Calculated properties

Within r2SCAN+rVV10, a surface Si atom (bonded to 3 Co and 2 Si, and to I of the adsorbate; 0.1 Å below the adsorbate-free surface's top heavy atom; one of 2 alike) beside intact adsorbed SiI4 on clean Si-Co-Si trilayer-terminated CoSi2(111) (coverage 0.91 per nm²) (remark: at best metastable, as a reacted form is lower) is found to have a min. Si-Co bond distance of 2.19 Å, a longest Si–Co bond length of 2.31 Å, a shortest Si–Si bond length of 2.51 Å, an upper end of the Si–Si bond-length range of 2.58 Å and a r(Si_surf–I_ads) of 2.72 Å.